DFT results

Calculations on the reaction H(g) + H* → H2(g) (abstraction by a radical) at a surface Si atom on H/Si(001)-(2×1) with ε∥ = −3.0% (2.22 nm² cell) with HSE06-D3(BJ)//r2SCAN+rVV10 (remark: r2SCAN+rVV10 missed its lab check on barriers; no saddle was found) yield a max(E_j − E_i) over all states i and later states j of the reaction path, including the desorbed state of 0.07 eV. With rev-vdW-DF2, we obtain for out-diffusion of H at the tetragonal WSi2(112) surface with Si termination (1.2 H atoms/nm², from its most stable site up to 2.15 Å deep to that on the surface) (remark: not checked against measurements) an E_a (overall, without ZPE) of 0.52 eV, a shift in activation energy due to zero-point vibrations of -0.05 eV and a pre-exponential factor k_0 of the rate coefficient at 300 °C of 1.3e+13 s⁻¹. With RPBE//r2SCAN+rVV10, we obtain for the reaction O-Ru(EtCp)* + H2O + H2O → O-Ru(OH)* + EtCpH + H2O (co-reactant's ligand exchange; following O-H* + Ru(EtCp)(dmpd) → O-Ru(EtCp)* + Hdmpd; the grafted Ru is bonded to one O and one OH of the surface; dmpd = 2,4-dimethylpentadienyl) on α-cristobalite SiO2(101) terminated by 4.9 non-geminal single silanol groups per nm² (1.63 nm² cell) (remark: r2SCAN+rVV10 missed its lab check on barriers; a lower path may exist; a spin crossing wasn't calculated; other bonds change too) a max(E_j − E_i) over all states i and later states j of the reaction path, including the desorbed state of 2.84 eV. Calculations on out-diffusion of B at the tetragonal MoSi2(112) surface with Si termination (1.2 B atoms/nm², from its most stable site 2.15 to 4.3 Å deep to that up to 2.15 Å deep) with BEEF-vdW on rescaled rev-vdW-DF2 geometries (remark: not checked against measurements; a lower route may have been missed) yield an E_a (overall, without ZPE) of 1.34 eV. With BEEF-vdW on rescaled rev-vdW-DF2 geometries, we obtain for inward hopping of B atoms at the NiSi(111) surface with Ni/Si termination (axes b < a < c, 1.3 B atoms/nm², from its most stable site on the surface to that up to 2.15 Å deep) (remark: not checked against measurements) an E_a (overall, without ZPE) of 0.88 eV. Calculations on outward H diffusion at Ru(0001) (1.7 H atoms/nm², from its most stable site 2.15 to 4.3 Å deep to that up to 2.15 Å deep) with r2SCAN+rVV10 on rescaled rev-vdW-DF2 geometries yield an E_a (overall, without ZPE) of 0.70 eV. Calculations on the etch step *TiF + *F → TiF2(g) (the Ti is an adatom, and takes F from the terrace) on Ti(0001) with 7.6 F/nm² on the terrace (1.19 nm² cell) with RPBE//r2SCAN+rVV10 (remark: not checked against measurements; its electronic state is in doubt; r2SCAN+rVV10's magnetism here may be an artefact; the initial surface has a lower form; the open-shell product is less sure) yield a largest cumulative energy rise from any state to a later one on the reaction and desorption pathway of 3.12 eV. With rev-vdW-DF2, we obtain for O out-diffusion at Al-terminated Al3Ta(110) (the most weakly bound atom of an adsorbed layer of 10.0 O atoms/nm² (7 per cell), with the others left on the surface, from its most stable site 2.15 to 5 Å deep to that up to 2.15 Å deep) (remark: not checked against measurements) an E_a (overall, without ZPE) of 0.19 eV, a shift in activation energy due to zero-point vibrations of 0 eV and a pre-exponential factor k_0 of the rate coefficient at 300 °C of 4.4e+12 s⁻¹.